| Crystal | Symmetry | Case | Theory | Remark | Result |
|---|---|---|---|---|---|
| reaction AlH3(N(CH3)3)* → AlH2(N(CH3)3)* + H* on Al-terminated Al3Ti(110) precovered with 6.4 I per nm² | - | lateral cell area: 1.4 nm² | harmonic transition-state theory on r2SCAN+rVV10//rev-vdW-DF2 | the same calculation in rev-vdW-DF2 missed its lab check on clean surfaces' barriers; an adsorbed state may be short-lived; the layer has a lower arrangement that the search missed; may be too fast, as any rise to the separated fragments isn't counted | log10 of the forward rate constant in s⁻¹ at 200 °C 11.1; log10 of the forward rate constant in s⁻¹ at 300 °C 11.5; log10 of the forward rate constant in s⁻¹ at 400 °C 11.7 |
| gaseous WO2I2 | - | name: diiododioxotungsten | binary-encounter-Bethe (BEB) theory on G0W0 levels//ωB97X-D3(BJ) | not checked against measurements | maximum total EI cross section 17.2 Å²; incident electron energy at maximum ionization cross section 68 eV |
| hydroxylated monoclinic HfO2(-111), with 2.3 terminal OH and 2.3 bridging OH per nm², then modified (OH replaced by F: 3.1 per nm²) | - | recoil ejection of HfF from the surface, kick along the outward normal to the group HfF as a whole, which has 5 Hf-O and 1 Hf-F bonds to the surface and whose Hf lies 1.85 Å below the highest atom, 1.31 nm² cell at 0 K, one trajectory after a recoil of 22.6 eV, the departing fragment being the kicked atoms with any ligands that hung on them, less any that have broken away | r2SCAN molecular dynamics | may be off, as the trajectory didn't conserve energy well | rise of the departing fragment at 113.8 fs 3.52 Å; rise of the departing fragment at 148.3 fs 4.01 Å; rise of the departing fragment at 179.8 fs 4.52 Å; rise of the departing fragment at 214.3 fs 5.00 Å; rise of the departing fragment at 256.3 fs 5.51 Å |
| clean InN(0001) surface with indium adatoms in a (2×2) arrangement | - | reaction NH2N(CH3)2(g) → NH2* + N(CH3)2* (dissociative adsorption; NH2 goes to the In rest atom and N(CH3)2 to the In adatom) at an adatom and the nearest rest atom (bare In and bare In), lateral cell area of 1.30 nm² | transition-state theory on rev-vdW-DF2//r2SCAN+rVV10 | r2SCAN+rVV10 missed its lab check on barriers; its electronic state is in doubt | lg(r/s⁻¹) per free surface site, gas → TS, 1 Torr, 400 °C 4.7; lg(r/s⁻¹) per free surface site, gas → TS, 1 Torr, 550 °C 4.0; lg(r/s⁻¹) per free surface site, gas → TS, 1 Torr, 700 °C 3.6 |
| gaseous GeH3(SiMe3) | - | name: (trimethylsilyl)germane | G0W0@ωB97X-D3(BJ)//ωB97X-D3(BJ) | - | EB of occupied level 1 (numbered from the HOMO, degenerate levels grouped) 9.7 eV; EB of occupied level 2 (numbered from the HOMO, degenerate levels grouped) 11.1 eV; EB of occupied level 3 (numbered from the HOMO, degenerate levels grouped) 11.9 eV; EB of occupied level 4 (numbered from the HOMO, degenerate levels grouped) 13.7 eV; EB of occupied level 5 (numbered from the HOMO, degenerate levels grouped) 14.0 eV; EB of occupied level 6 (numbered from the HOMO, degenerate levels grouped) 14.6 eV |
| densified amorphous SiO2 | - | reaction Si-O + NH3 → Si-NH2 + H-O of one molecule with one Si-O bond, at one 1.64 Å bond picked for a low transition state, with the attacked Si bonded to 4 O, and the leaving O to 2 Si at an angle of 122° to the bond | r2SCAN+rVV10 | not checked against measurements; the glass is a bond-switching model | reactant complex energy with respect to the isolated molecule and the empty glass -0.39 eV |
| GaSb (F-43m) with 6.25% of the Sb atoms replaced by Si (1.1×10²¹ cm⁻³) | - | periodic impurity array (q = 0), undoped r2SCAN+rVV10 latt. params., w/o SOC | LAK on r2SCAN geometries | the same calculation in HSE06 missed its lab check | calculated change in the gap between the host-like VBM and CBM on doping -0.003 eV |
| Al7BN8 | #8 | interstitial Ti, ordered alloy | HSE06 | the guest may have taken a host atom's site | minimum Ti–N interatomic distance in charge state +2 1.94 Å; minimum Ti–N interatomic distance in charge state +1 2.06 Å |
| F-covered Si(100)-p(2×1) with all dimers doubly occupied (one F per dimer Si) | - | Cl atom (bonded to Si of the surface) of reacted ClF3 (split into Cl (on Si) and 3 × F (on Si)), surface concentration Γ = 0.85 nm⁻² | r2SCAN ΔSCF on r2SCAN+rVV10 geometries | not checked against measurements; other products may be lower | Cl 2p3/2 binding energy shift relative to Cl bonded to 3 F in gas-phase ClF3 -7.05 eV; Cl 2p3/2 CLS in the initial-state approximation, relative to Cl bonded to 3 F in an isolated ClF3 molecule -4.91 eV; screening contribution to the Cl 2p3/2 binding energy shift with respect to Cl bound to 3 F atoms in gaseous ClF3 -2.14 eV |
| perovskite BaTiO3 with 1 substitutional Y_Ti and 1 interstitial H in 8 formula units | - | lowest-energy configuration found, zero stress, space group P1, pseudocubic axes with a ≤ b ≤ c | r2SCAN+rVV10 | not checked against measurements; includes local shifts around the defects | site-averaged Ti polar displacement δa 0.012 Å; average Ti polar off-centering along b 0.102 Å; polar displacement parallel to c averaged over titanium sites 0.175 Å |
| HfO2 + 9.38 at.% Al + 9.38 at.% V (cation basis), orthorhombic Pbca, antipolar | - | unstressed, disorder represented by a single Hf26Al3V3O64 quasirandom cell | LDA | not checked against measurements | pseudocubic lattice parameter, shortest axis 4.896 Å; intermediate pseudocubic lattice parameter 4.977 Å; long-axis lattice parameter of the pseudocubic cell 5.126 Å |
| gallium monoarsenide (GaAs) | #216 | As substituting for Ga at the As-core 60° perfect dislocation, Burgers vector 1/2⟨110⟩, line along ⟨110⟩, glide plane (111), core structure: glide set, with a 5/7 ring and a single period, one defect per 16.0 Å of line | HSE06 on r2SCAN geometries | the same calculation in r2SCAN missed its lab check in Si | dislocation binding energy for a Fermi level 0.17 eV above the valence band maximum, positive if attractive 0.92 eV; dislocation binding energy for a Fermi level 1.08 eV above the valence band maximum, positive if attractive 1.08 eV |
| Ge DB (O_3 back-bonds) with added H near the GeO2/Ge(001) interface | - | depth in a-GeO2 = 3.6 Å, relative to interface 2 | r2SCAN | one site in one model; this method missed its lab check | Ge-H bond length, charge state 0 1.514 Å; harmonic wavenumber of the Ge-H stretching vibration for charge state 0 2205 1/cm; anharmonic Ge-H stretch vibration wavenumber, q = 0 2142 1/cm; harmonic Ge-D bond-stretching wavenumber, charge state q = 0 1571 1/cm; anharmonic Ge-deuterium stretching vibrational frequency in the 0 charge state 1538 1/cm |
| reaction Ru(cymene)(chd)* + O* → Ru(cymene)* + cyclo[CH(O)CH2CH2CHCHCH]* on Ru(10-11) | - | chd: 1,3-cyclohexadiene, cymene: p-cymene | optB88-vdW//rev-vdW-DF2 | the same calculation in rev-vdW-DF2 missed its lab check; the path may rise further; a much lower path may exist; only an estimate, as no saddle converged | barrier height from the separately adsorbed reactants 1.62 eV |
| interstitially incorporated Si in amorphous ZrB2 | - | relaxation started from the biggest holes in the network, averaged over sites | r2SCAN | not checked against measurements; a learned potential made the glass | solution energy referenced to bulk Si 0.37 eV |
| oxygen vacancy in amorphous In–Zn–O (In:Zn = 1:1) | - | averaged over 3 sites, each O site surrounded by 1 In + 3 Zn, Fermi level at the conduction band minimum, referenced to ½O2 | HSE06 | a learned potential made the glass; not checked against measurements | E_f (q = +2) 2.84 eV |
| amorphous Ga-Zn oxide (Ga:Zn = 5:1) | - | O atom (bonded to 2 Ga and 1 Zn; 3.71 Å from the defect) at interstitial H (charge +1; as a hydroxyl; nearest metals Ga at 2.3 Å, Zn at 2.3 Å, Ga at 2.6 Å, Ga at 2.7 Å and Ga at 2.8 Å) | r2SCAN | not checked against measurements; a learned potential made the glass; includes a lasting rearrangement of the glass; without the cell's charged background, about 0.2 eV higher per unit of positive charge; with the core hole its sign may differ | O 1s binding energy shift without final-state effects, relative to the O average in the defect-free film 0.13 eV; initial-state chemical shift of the O 1s XPS binding energy from the same atom's defect-free value 0.51 eV |
| Au(100) slab, initially bare, with I surface coverage of 8.9 atoms per square nanometre | - | A = 1.34 nm² per surface cell | r2SCAN+rVV10 | a rebuilt layer, which a real surface needn't reach; from a provisional projection | average back-bond ICOHP to Au before surface modification (bonds that stay intact, surface Au that receives 1 added I) -0.70 eV; average back-bond ICOHP to Au after surface modification (unbroken bonds, surface Au with 1 added I) -0.68 eV |
| clean AlN(11-20) | - | reaction C3H8(g) → CH(CH3)2* + H* (dissociative adsorption; CH(CH3)2 goes to the Al atom and H to the N atom) at two bonded surface atoms (bare Al and bare N), 1.07 nm² cell | r2SCAN+rVV10 | charges from the smooth valence density | TS Bader charge summed over the atoms from the gas -0.24 e; net Bader charge on the gas-derived atoms with the products adsorbed -0.35 e |
| CaMgSi2O6 glass | - | one N2 molecule, at one cell's bottleneck, in a ring of 1 Ca, 1 Mg, 4 Si and 6 O atoms, centred 1.71 Å from the nearest atom of the undisturbed glass, closest contact N to Ca 2.47 Å | r2SCAN+rVV10 | a learned potential made the glass; bonds of the glass change | diffusion jump length λ 2.5 Å; largest net host-atom displacement for the hop across the barrier 1.6 Å; ΔE‡ for that one hop from the shallower to the deeper site (coarser settings) 0.45 eV; energy barrier for that single jump from its lower-energy side at coarser settings 0.50 eV |
| hydroxylated wurtzite ZnO(0001), with 5.6 bridging OH per nm² | - | Cl atom (bonded to O and Zn of the surface; accepting an H bond from O) of reacted Cl2 (split into Cl (on Zn) and Cl (on O and Zn)), coverage 0.92 per nm² | r2SCAN ΔSCF on r2SCAN+rVV10 geometries | not checked against measurements; the slab has an unscreened polarization field; other products may be lower; less sure, as electrons probably drifted into a level that the hole pulls down | Cl 2p3/2 BE shift (reference: Cl attached to Cl in Cl2 vapor) -3.99 eV; final-state contribution to the Cl 2p3/2 core-level shift relative to Cl bonded to Cl in gas-phase Cl2 -2.21 eV |
| wz-AlN:Zn,Ge with 16.7% Zn and 16.7% Ge as percentages of all cation sites | - | fully relaxed, one Al32Zn8Ge8N48 SQS, uniform switching through the layered hexagonal (P6_3/mmc) structure | PBEsol | not checked against measurements | polarisation switching barrier 299.0 meV per formula unit; end-point energy difference of the switching path (final minus initial) at fixed dopant arrangement -2.8 meV per formula unit; c-axis spontaneous polarization, half the polarization change on switching 135.3 μC cm⁻² |
| scandium trialuminide (Al3Sc) | #221 | L12 phase, under P = 8 GPa, tensile loading along [100], remaining stress components relaxed, stress and strain referred to the hydrostatically compressed state | r2SCAN | - | true tensile stress σ at ε = 1% 2.29 GPa; true tensile stress σ at ε = 2.5% 5.57 GPa; true tensile stress σ at ε = 5% 10.5 GPa; true tensile stress σ at ε = 7.5% 14.7 GPa; true tensile stress σ at ε = 10% 18.0 GPa; true tensile stress σ at ε = 12.5% 20.1 GPa |
| gaseous NbF5(NCMe) | - | name: (acetonitrile)pentafluoroniobium | binary-encounter-Bethe (BEB) theory on G0W0 levels//ωB97X-D3(BJ) | not checked against measurements | total ionization cross section at an incident electron energy of 200 eV 14.1 Å²; total ionization cross section at an incident electron energy of 500 eV 9.12 Å²; total ionization cross section at an incident electron energy of 1000 eV 5.75 Å² |